DFT results

transition-state theory on rev-vdW-DF2//r²SCAN+rVV10 run on bare TiN(100), MoO2Cl2 adsorbed on a full inhibitor layer of octylphosphonic acid (bound by OctPO3H2 → PC8H18O3* + ½ H2; 5.0 per nm²), 1.78 nm² cell, gas at 10 Pa (remark: not checked against measurements; with estimated vibrations) finished: log10 of the equilibrium fractional coverage by the intact molecule, ignoring reactions (400 °C) = -11.0
r²SCAN+rVV10 run on clean Mo(110), reaction Ta(NtBu)(NMe2)3 → Ta(NtBu)(NMe2)2* + NMe2* (Ta(NtBu)(NMe2)3 = (tert-butylimido)tris(dimethylamido)tantalum) at a full inhibitor layer of aniline (bound by aniline → C6H6N* + ½ H2; 2.6 per nm²), less one molecule per cell,, slab cell with a surface area of 1.54 nm² (remark: not checked against measurements) finished: reaction energy (from the separated reactants to the adsorbed products) = -1.50 eV
transition-state theory on optB88-vdW//r²SCAN+rVV10 run on amorphous HfO2 with 6.7 OH per nm², reaction O-H* + Hf(MeCp)2Me(OMe) → O-Hf(MeCp)2(OMe)* + CH4 (Hf(MeCp)2Me(OMe) = methoxo(methyl)bis(methylcyclopentadienyl)hafnium) at a full inhibitor layer of ethanol (bound by EtOH + OH* → C2H5O* + H2O; 5.9 per nm²), less one molecule per cell,, 1.19 nm² cell, gas at 10 Pa (remark: not checked against measurements; a spectator ligand has slipped on or left its metal; one patch of a glass that a learned potential made; with estimated vibrations) finished: log10 of the net rate per site in s⁻¹, ignoring competing reactions (150 °C) = -19.8, log10 of the net rate per site in s⁻¹, ignoring competing reactions (250 °C) = -16.9, log10 of the net rate per site in s⁻¹, ignoring competing reactions (350 °C) = -14.9
r²SCAN+rVV10 run on clean Cu(111), bis(diethylamino)silane adsorbed on a full inhibitor layer of aniline (bound by aniline → C6H6N* + ½ H2; 5.4 per nm²), less one molecule per cell,, slab cell with a surface area of 1.48 nm² finished: shortest distance from the molecule's Si to an inhibitor's H = 2.89 Å, height of the precursor's Si above the undisturbed layer's top heavy atom = 2.3 Å, net Bader charge of the adsorbed molecule = 0.01 e
r²SCAN+rVV10 run on a-SiO2 (4.1 OH/nm²), reaction O-H* + Cu(hfac)2 → O-Cu(hfac)* + Hhfac (Cu(hfac)2 = bis(hexafluoroacetylacetonato)copper), slab cell with a surface area of 2.90 nm² (remark: one patch of a glass that a learned potential made; the slab has a lower form) finished: zero-point correction to the transition-state energy (relative to the separated reactants) = -0.10 eV
transition-state theory on r²SCAN+rVV10 run on clean W(110), reaction Mo(C6H6)2 → C12H11Mo* + H* (by C-H scission) at a full inhibitor layer of aniline (bound by aniline → C6H6N* + ½ H2; 2.7 per nm²), surface cell area 1.48 nm², p = 10 Pa (remark: not checked against measurements; the inhibitors move aside, over an unknown barrier; with estimated vibrations) finished: Arrhenius activation energy of the reaction from the adsorbed state (250 °C) = 0.88 eV, log10 of the prefactor of the reaction from the adsorbed state in s⁻¹ (250 °C) = 11.9, log10 of the rate constant of the reaction from the adsorbed state in s⁻¹ (250 °C) = 3.5, log10 of the reverse rate constant in s⁻¹ (250 °C) = 2.5
optB88-vdW//r²SCAN+rVV10 run on bare Ru(0001), reaction Hf(NMe2)4 → Hf(NMe2)3* + NMe2* (Hf(NMe2)4 = tetrakis(dimethylamido)hafnium) at a full inhibitor layer of 1-hexene (bound by BuCHCH2 → C6H11* + ½ H2; 4.4 per nm²), 1.57 nm² cell (remark: not checked against measurements; from a constrained structure, not a true saddle) finished: transition-state energy (relative to the separated reactants) = 3.57 eV, activation barrier (from the adsorbed state) = 4.53 eV, shift of the transition-state energy by the inhibitor (inhibited less uninhibited surface, each at its best site) = 6.14 eV